{"formula": "Sr2NH", "sg": "R-3m", "xc": "DFT-PBEsol", "bulk modulus [GPa]": 44}